Simulation summary

When Y on Hf's site next to interstitial H in HfO2 (Pca21) (charge -1, spin 1/2, about C1 symmetry, nucleus: Y with 7 O at 2.19 to 2.36 Å and 1 H at 2.39 Å, part of the defect, 2.39 Å from the atom with the most spin) is calculated with HSE06 (remark: this charge is never the stable one; the electron may be partly the host's own), the net spin on the atom (in its Voronoi cell) is -0.004 electrons, the net s spin on the atom (in its PAW sphere) is -0.001 electrons, the net p spin on the atom (in its PAW sphere) is -0.004 electrons, the net d spin on the atom (in its PAW sphere) is -0.006 electrons and the net f spin on the atom (in its PAW sphere) is 0.001 electrons.
We ran PBEsol on HSE06 geometries on the sulfur-titanium pair (SC–TiSi) in 4H-carborundum (4H polytype, charge +1, spin 1/2, on the quasi-cubic site of C and the quasi-cubic site of Si, about Cs symmetry, nucleus: Si with 4 C at 1.83 to 1.91 Å, 3.23 Å from the atom with the most spin, mean of 2 alike) (remark: not fully relaxed) and found that its net spin on the atom (in its Voronoi cell) is 0.007 electrons.